Calculated properties

Na3TaS4 [P-42_1c, no. 114]
functional: DFT-HSE06
theoretical direct band gap: 3.18 eV